PET-MAD-S 1.6 (machine-learned potential) predicts that the (11-20) face of InGaNAs [R3m] (d_slab = 5.6 Å) has a surface energy of 0.8 J/m2.

DFT-PBEsol predicts that the (11-20) surface of InGaAlSb3 [P3m1] (4.4 Å film) has a surface energy of 0.4 J/m2.